Simulation summary

an O vacancy holding one H in amorphous In-Si oxide (In:Si = 5:1) (mean over sites) was studied in r²SCAN + transition-state theory (remark: a learned potential made the glass; not checked against measurements; in r2SCAN it would probably ionise first at some sites), where its log10 of the hop rate (s⁻¹) for the lowest-barrier jump of metal-bound H to form a hydroxyl, charge state +1, 100 °C equals -1.4, its log10 of the hop rate (s⁻¹) for the lowest-barrier jump of metal-bound H to form a hydroxyl, charge state +1, 250 °C equals 2.7 and its log10 of the hop rate (s⁻¹) for the lowest-barrier jump of metal-bound H to form a hydroxyl, charge state +1, 400 °C equals 5.1.
α-Ga2O3 (R-3c) with Ce at 6.25% of the Ga positions and a dopant density of 2.6 × 10²¹ /cm³ (without spin-orbit coupling, periodic arrangement of neutral dopant atoms, undoped bulk r2SCAN cell dimensions) was studied in LAK on r²SCAN geometries (remark: not checked against measurements; dopant states pin the Fermi level, so the carrier count is an estimate), where its Ce contribution to the conduction band minimum equals 5.0 % and its CB edge exchange splitting (minority spin minus majority spin) equals 0.024 eV.
A C atom (in C6H18N3Sn; bonded to 3 H and N; one of 6 alike) of the adsorbed product of the step N-H* + Sn(NMe2)4 → N-Sn(NMe2)3* + HNMe2 on low-cristobalite SiO2(101) covered with NH2 at an areal density of 4.9 nm⁻² (coverage = 0.61/nm2) was studied in r²SCAN ΔSCF on r²SCAN+rVV10 geometries (remark: its lab check passed, but had no case like this; one of several forms of this termination; the surface is metastable, as it has a lower form; the product may have lower forms), where its BE(C 1s) relative to E_vac of the surface prior to adsorption (single-line experimental calibration) equals 290.17 eV.
An O atom (bonded to 2 Ga and 2 Zn at 1.90 to 2.00 Å) in amorphous Ga-Zn mixed oxide with a molar Ga-to-Zn ratio of 1:1 (defect-free, melt-quenched sample 4) was studied in r²SCAN with semicore states (remark: such values missed their lab check; a learned potential made the glass), where its ¹⁷O quadrupole coupling C_Q (eQV_zz/h) equals 1.64 MHz.
Within rev-vdW-DF2, the AbBcBbA BcCaCcB to AbBcBbA CaAbAaC sliding transition of a parallel MoSi2N4 bilayer (biaxial strain ε = +4%, site order: bottom to top, uppercase = anion) (remark: not checked against measurements) is found to have a line energy of a shear domain wall in the Frenkel-Kontorova model of 1.650 eV/nm, a tensile domain wall energy γDW from the Frenkel-Kontorova model of 2.633 eV/nm and a tensile domain wall thickness in the FK model of 9.89 nm.
the aqueous cleavage of the Ti-O bond of Ti(OH)3-OTi(OH)3 (a cluster model of TiO2) by water (6 further explicit waters, in pure water, hydrolysis) was studied in ωB97M-V/SMD//B3LYP-D4 (remark: this method missed its lab check; the metal has fewer neighbors than in many solids, so may react far more easily than its film; the metal may hold too few waters; ωB97M-V's barriers on metals are below measured ones; forms with a further bridge, which can be much lower, were left out), where its overall free-energy barrier ΔG‡ (25 °C, largest climb from the reactants or any earlier minimum) equals 33.4 kJ mol⁻¹ and its log10(k_Eyring/s⁻¹) per bond at 25 °C in pure water equals 7.0.
SiH4 adsorbed on (112)-oriented, Si-terminated tetragonal WSi2 after prior adsorption of 18.5 W atoms/nm² (slab area 1.24 × 10⁻¹⁴ cm² per cell) was studied in rev-vdW-DF2 (remark: this method missed its lab check on clean surfaces; an adsorbed state may be short-lived; it may split as it lands; the layer is metastable), where its binding energy to the surface (negative if bound) equals -2.74 eV.
As on C's site next to N on C's site in C (Fd-3m) (charge +1, Cs symmetry) was studied in RPBE at r²SCAN's lattice, where its mean separation of the defect's nitrogen atom from 2 neighbouring carbon atoms equals 1.441 Å.